ScAl₇N₈ [Cm, no. 8], B interstitial (Bᵢ), atomically ordered alloy
functional: DD-RSH-CAM
remark: a lower state may be missing; this method missed its lab check
most positive thermodynamically stable charge state: 3 e
lowest value of q among the stable charge states: -3 e

Fe adatom on free-standing monolayer 2H-WSe₂
functional: r²SCAN+rVV10
remark: such values missed their lab check
(+/0) defect level above the top of the valence band: 0.77 eV
(+/0) defect level below the bottom of the conduction band: 0.94 eV
charge-state transition energy E(+1/0) on the absolute vacuum scale: -4.58 eV
(0/−) defect level above the top of the valence band: 1.98 eV
(0/−) defect level below the bottom of the conduction band: -0.28 eV
charge-state transition energy E(0/-1) on the absolute vacuum scale: -3.36 eV

2×1 reconstruction of the clean Ge(001) surface, reaction Bi (adatom) + Ge (top layer) → Bi (top layer) + Ge (adatom) (an adatom's exchange into the top layer), 2.56 nm² simulation cell
functional: rev-vdW-DF2//r²SCAN+rVV10
remark: not checked against measurements
Ea: 0.64 eV
Ea,rev: 0.63 eV

decomposition of surface-bound CHOH to surface-bound HCO and hydrogen adatom on Cu(111)
functional: harmonic transition-state theory on optB88-vdW//rev-vdW-DF2
remark: the same calculation in rev-vdW-DF2 missed its lab check on barriers
decadic logarithm of the forward rate coefficient in s⁻¹ at 200 °C: 7.8
decadic logarithm of the forward rate coefficient in s⁻¹ at 300 °C: 8.7
decadic logarithm of the forward rate coefficient in s⁻¹ at 400 °C: 9.4
log₁₀(k_−1/s⁻¹), reverse step, per site with θ = 1 for each reacting adsorbate, T = 300 °C: 5.8

cubic Sc2O3 [Ia-3], interstitial H, charge +1, C1 symmetry, local vibrational mode: the 2nd highest of 3, a bend or wag of H across its bond to O
functional: DFT (r2SCAN)
harmonic wavenumber: 1098 1/cm
harmonic wavenumber with deuterium substituted for the hydrogen atom of the defect: 804 1/cm

pair of neutral Be and Lu atoms in vacuum, lowest state found, impact parameter b = 0, vs. Ecm
functional: scalar-relativistic LDA
remark: not checked against measurements
internuclear separation at closest approach for E = 1000 eV: 0.381 Å
internuclear separation at closest approach for E = 3000 eV: 0.2442 Å

bare Ru(0001) surface, N atom (bonded to H, C and N, and to Ru of the surface) of intact adsorbed benzotriazole, adsorbed at a surface density of 0.99 × 10¹⁴ per cm²
functional: r²SCAN ΔSCF on r²SCAN+rVV10 geometries
remark: not checked against measurements
core-level N 1s binding-energy shift (relative to N bonded to H, C and N in gaseous benzotriazole, after adding the adsorbate-free surface's work function): -1.49 eV
initial-state part of the N 1s shift (relative to N bonded to H, C and N in gaseous benzotriazole, after adding the adsorbate-free surface's work function): 1.46 eV
final-state (screening) part of the N 1s shift (relative to N bonded to H, C and N in gaseous benzotriazole, after adding the adsorbate-free surface's work function): -2.95 eV

wurtzite AlN co-doped with Ca (16.7% of cation sites) and Hf (16.7% of cation sites), fully relaxed, one Al₃₂Ca₈Hf₈N₄₈ SQS, uniform switching through the layered hexagonal (P6_3/mmc) structure
functional: r²SCAN+rVV10
remark: not checked against measurements
ferroelectric switching barrier: 161.3 meV per formula unit
energy of the switched state referenced to the as-built state, dopants staying on the same sites: -15.8 meV per formula unit
spontaneous polarisation along c, taken as half the switched charge: 112.2 μC cm⁻²

gaseous SnH2F2, name: difluorodihydridotin
functional: binary-encounter-Bethe (BEB) theory on Hartree-Fock orbitals with an ωB97M-V threshold
remark: not checked against measurements
total cross section for ionization by electron impact at 15 eV: 0.226 Å²
total cross section for ionization by electron impact at 20 eV: 1.17 Å²
total cross section for ionization by electron impact at 30 eV: 3.11 Å²
total cross section for ionization by electron impact at 50 eV: 4.89 Å²
total cross section for ionization by electron impact at 70 eV: 5.50 Å²
total cross section for ionization by electron impact at 100 eV: 5.65 Å²

amorphous SiO₂ surface bearing 4.1 OH groups per nm², reaction [C2H3O2]* + Hf(OtBu)4 → OtBu* + [C2H3O2]Hf(OtBu)3 (Hf(OtBu)4 = tetrakis(tert-butoxo)hafnium) at a full inhibitor layer of acetic acid (bound by AcOH + OH* → C2H3O2* + H2O; 3.4 per nm²), less one molecule per cell,, A = 1.45 nm², P = 10 Pa
functional: transition-state theory on HSE06-D3(BJ)//r²SCAN+rVV10
remark: not checked against measurements; one patch of a glass that a learned potential made; the slab has a lower form; with estimated vibrations
log10 of net reaction events per site per second at 150 °C, disregarding competing reactions: -8.2
log10 of net reaction events per site per second at 250 °C, disregarding competing reactions: -7.9
log10 of net reaction events per site per second at 350 °C, disregarding competing reactions: -7.6

bare TiN(100), F atom (bonded to Si, and to Ti of the surface; one of 4 alike) of intact adsorbed SiF4, coverage 0.86 per nm²
functional: PBEsol ΔSCF on r²SCAN+rVV10 geometries
remark: not checked against measurements
F 1s core-level shift (CLS) from F bound to Si in gas-phase SiF₄ after conversion to the vacuum scale by adding the adsorbate-free surface's work function: -4.71 eV

freestanding (112̄0)-oriented film of wurtzite AlN (P63mc, 5 cation layers thick), pristine surface
functional: HSE06 on r²SCAN+rVV10 geometries
remark: not checked against measurements
γ_surf (mean of both faces): 2.45 J m⁻²
ΔE vs. bulk WZ (P63mc): 817.3 meV per cation
magnitude of the vacuum-level step across the film: 0.00 eV

H loss from SiH₄* to form SiH₃* and H* on the Si-terminated (111) facet of C54-type TiSi₂ already bearing 10.3 Cl adatoms per nm², periodic surface cell of 1.36 square nanometres
functional: rev-vdW-DF2
remark: not checked against measurements; the surface itself rearranges; the layer rearranges into a lower form than its reference; an adsorbed state may be short-lived; the layer has a lower arrangement that the search missed; may include a further rebuilding of the surface
ΔE_rxn (species adsorbed separately): 0.20 eV

amorphous In-Ga oxide (In:Ga = 1:2), O atom (bonded to 1 In and 2 Ga at 1.85 to 2.23 Å), defect-free, quenched sample 2
functional: DFT (r2SCAN)
remark: such values missed their lab check; a learned potential made the glass
¹⁷O QCC (C_Q): 6.43 MHz
quadrupolar asymmetry: 0.43

corundum (Al₂O₃), Mg substitutional on Al (Mg_Al), charge 0, spin 1/2, about C1 symmetry, nucleus: O with 4 Al at 1.88 to 2.04 Å, 2.46 Å from the atom with the most spin
functional: PBEsol on HSE06 geometries
isotropic ¹⁷O HFCC: -12.5 MHz
axial component of the ¹⁷O hyperfine tensor, (A∥ − A_iso)/2: -29.4 MHz
¹⁷O NQCC: -1.39 MHz
site spin magnetisation (Voronoi-cell integration): 0.183 electrons

gas-phase ligand exchange Mo(CH2CHCH2)Cp(CO)2 + AlH3 → MoHCp(CO)2 + AlH2(CH2CHCH2)
functional: transition-state theory with Eckart tunneling on ωB97M-V//ωB97X-D3(BJ)
remark: not checked against measurements; one step's saddle wasn't found in DFT; the pair may be trapped as a complex
log₁₀ of the rate coefficient in cm³ molecule⁻¹ s⁻¹ at 100 °C in the high-pressure limit: -23.7
log₁₀ of the rate coefficient in cm³ molecule⁻¹ s⁻¹ at 200 °C in the high-pressure limit: -21.0
log₁₀ of the rate coefficient in cm³ molecule⁻¹ s⁻¹ at 300 °C in the high-pressure limit: -19.6
log₁₀ of the rate coefficient in cm³ molecule⁻¹ s⁻¹ at 400 °C in the high-pressure limit: -18.6

gas-phase reaction O3 → O2 + O
functional: RPBE//PBE0-D3(BJ)
remark: not checked against measurements
reaction enthalpy at 298 K: 134.7 kJ mol⁻¹

Nb [Im-3m], free-standing 1.83 nm thick (100) film, 11 atomic layers
functional: RPBE on rescaled r²SCAN geometries
g(EF), electronic density of states per atom at the Fermi level: 1.20 states/(eV atom)

gaseous TaF4(NHMe), name: tetrafluoro(methylamido)tantalum
functional: ωB97X-D3(BJ)
widest F–Ta–N angle: 118 deg

gaseous MoO2F⁻, singlet, anion of: fluorodioxomolybdenum
functional: r²SCAN-D4//ωB97X-D3(BJ)
ΔE_elec(triplet − singlet): 0.13 eV

Si-Si bond cleavage in Si(SiH₃)₂(OH)-SiH₃ (a cluster model of silicon) by HF₂⁻ in aqueous solution, no further explicit waters, etchant at 1 mol/L, associative path
functional: LC-ωPBE-D3(BJ)/SMD//B3LYP-D4
remark: this method missed its lab check; with so few waters the separated reactants lie too high, so the etchant seems too reactive
ΔG of the reactant complex vs. separated reactants (25 °C): 8.0 kJ mol⁻¹
Gibbs free energy difference ΔG at 25 °C of transition state 1 (Si-F formation accompanied by H transfer) with respect to the sum of the isolated reactants: 65.3 kJ mol⁻¹
free energy of the adduct intermediate relative to the isolated reactants at 25 °C: 29.6 kJ mol⁻¹
ΔG(TS2) vs. separated reactants (Si–Si cleavage, 2 H transfers, 25 °C): 86.5 kJ mol⁻¹
ΔG of the product complex vs. separated reactants (25 °C): -86.8 kJ mol⁻¹

a-In₂O₃, O atom (bonded to 4 In; 3.89 Å from the defect) at interstitial H (charge +1; as a hydroxyl; nearest metals In at 2.6 Å, In at 2.8 Å, In at 2.9 Å, In at 3.2 Å and In at 3.3 Å)
functional: DFT (r2SCAN)
remark: not checked against measurements; a learned potential made the glass; without the cell's charged background, about 0.2 eV higher per unit of positive charge; with the core hole its sign may differ
initial-state contribution to the O 1s binding energy shift from the average over O atoms in the defect-free film: 0.61 eV
ΔEB(O 1s, initial state) with respect to the same site in the defect-free cell: -0.04 eV

F_O in amorphous In-Ga-Zn-O (In:Ga:Zn = 3:1:2), O site, d(O–Zn) = 1.96, 2.05 Å and d(O–In) = 2.11, 2.31 Å in the pristine structure
functional: DFT (r2SCAN)
remark: a learned potential made the glass; not checked against measurements; one site in one model
energy of reaction of ½F₂ with the oxygen vacancy of charge 0 to give a filled site of charge +1 (Fermi level at the bottom of the conduction band, negative if energetically favourable): -5.26 eV
energy of reaction of ½F₂ with the oxygen vacancy of charge +2 to give a filled site of charge +1 (Fermi level at the bottom of the conduction band, negative if energetically favourable): -4.25 eV

(110) SrTiO₃/BaZrO₃ perovskite SL, period of 2 + 2 cation planes, relaxed to zero stress
functional: DFT-PBEsol
remark: not checked against measurements
relative energy ΔE referenced to 0.5 perovskite SrTiO₃ and 0.5 perovskite BaZrO₃: 121.8 meV per formula unit

Ru₂Al₃ [I4/mmm, no. 139], nitrogen trapped by the ruthenium vacancy, N coordinated by 5 Al
functional: r²SCAN+rVV10 on rescaled r²SCAN geometries
remark: not checked against measurements
Eb of interstitial N to the vacancy (no ZPE, Eb > 0 for attraction): 1.11 eV
Eb(N–vacancy) for interstitial N (positive = bound, incl. r²SCAN ZPE): 1.12 eV

single Mo atom on freestanding 1H-MoS₂ monolayer with one S vacancy in the top S layer, landing site when arriving from above
functional: r²SCAN+rVV10
Bader charge of Mo: 0.60 e
Hirshfeld magnetic moment of Mo: 2.02 μB
net spin magnetization: 2 μB
closest Mo-Mo contact: 2.55 Å

amorphous TiO₂ surface bearing 4.1 OH groups per nm², full inhibitor layer of aniline (bound by aniline + OH* → C6H6N* + H2O), grafting density 2.7 molecules/nm², 1.46 nm² simulation cell
functional: r²SCAN+rVV10
remark: one patch of a glass that a learned potential made; the full layer is unfavourable at 200 °C and 100 Pa
mean surface-adsorbate N-Ti bond length: 2.01 Å
mean Bader (QTAIM) charge of a molecule's largest adsorbed fragment: -0.46 e
μ_cell(inhibited) − μ_cell(uninhibited), positive for the positive end outward: 0.49 e Å

bare Mo(110), reaction Mo(PhEt)2 → C16H19Mo* + H* (by C-H scission; Mo(PhEt)2 = bis(ethylbenzene)molybdenum) at a full inhibitor layer of acetylacetone (enol) (bound by Hacac → C5H7O2* + ½ H2; 3.3 per nm²), less one molecule per cell,, 1.54 nm² cell
functional: rev-vdW-DF2//r²SCAN+rVV10
remark: not checked against measurements
ETS relative to the separated reactants: 0.17 eV
activation barrier relative to the adsorbed state: 0.97 eV
shift of the transition-state energy by the inhibitor, inhibited less uninhibited surface, each at its best site: 3.26 eV
reaction energy to the adsorbed products, relative to the separated reactants: -1.05 eV

C [Fd3̄m, no. 227], substitutional O impurity (O_C), charge q = 0, 2S = 2, n_def = 1×10²⁰ cm⁻³
functional: r²SCAN + T-matrix and Boltzmann transport
remark: this method missed its lab check; leaves out scattering by the defect's spin or reorientation
⟨τph-def⁻¹⟩ at 4 THz: 0.28 ns⁻¹
⟨τph-def⁻¹⟩ at 6 THz: 1.7 ns⁻¹
⟨τph-def⁻¹⟩ at 8 THz: 6.9 ns⁻¹
⟨τph-def⁻¹⟩ at 12 THz: 130 ns⁻¹
⟨τph-def⁻¹⟩ at 16 THz: 150 ns⁻¹
⟨τph-def⁻¹⟩ at 24 THz: 110 ns⁻¹

the reaction Al(CH3CH(CH2)CH3)(acac)* → Al(CH3CH(CH2)CH3)* + acac* on Al/Ir-terminated IrAl(110), acac: acetylacetonate
functional: r²SCAN+rVV10//rev-vdW-DF2
remark: the same calculation in rev-vdW-DF2 missed its lab check; the saddle has no imaginary mode on a rigid slab; the surface itself rearranges
activation energy (Ea) relative to the adsorbed reactant state: 1.58 eV

polar Pca2₁ phase of ZrO₂ with 12.5 cat.% Ta and N on 6.25% of anion sites, cell relaxed to zero stress, single Zr₂₈Ta₄O₆₀N₄ SQS, lowest-energy polarization inversion path found with no imposed uniformity, 32 f.u.
functional: r²SCAN+rVV10
saddle-point volume per cation site: 33.75 Å^3
calculated E_gap (at the transition state): 3.82 eV

ruthenium adatom on the Si termination of CsCl-type RuSi(111), bulk-truncated surface, most stable termination
functional: DFT (r2SCAN)
remark: this method missed its lab check on pure metals' adatoms; this ideal face wouldn't be stable in equilibrium
migration barrier: 2.01 eV
activation energy Q for diffusion, formation plus migration, at exact stoichiometry and 300 °C: 3.31 eV